Task: estimate the HSE06 (partly with r²SCAN force constants) + T-matrix and Boltzmann transport result for substitutional Cl (Cl_C) in cubic C (space group Fd-3m) (charge +1, no free-carrier scattering, 1e20 defects/cm³, 300 K, relaxation-time approximation) (remark: the same calculation in r2SCAN missed its lab check on dopants that give free carriers; from a small supercell, whose images affect the defect strongly).
Answer: ν at 50% cumulative κL 4.7 THz and mean free path below which phonons carry 50% of the heat 2000 nm